First-principles data

At the HSEsol level, BaSrPtI [No. 11] (remark: without LO-TO splitting) shows a highest-frequency Γ mode without LO–TO splitting of 135 cm^-1.

At the LDA level, AgSnSb [No. 216] (remark: without LO-TO splitting) shows a highest-frequency Γ mode without LO–TO splitting of 115 cm^-1.

According to PET-OMAD-S (machine-learned potential), Sr2RuGa [No. 160] (at 4.5 GPa) (remark: without LO-TO splitting) has a highest-frequency Γ mode without LO–TO splitting of 282 cm^-1.

According to PET-OMat-S+D3(BJ) (machine-learned potential), MgCd6SeTe6 [No. 160] (remark: without LO-TO splitting) has a highest-frequency Γ mode without LO–TO splitting of 258 cm^-1.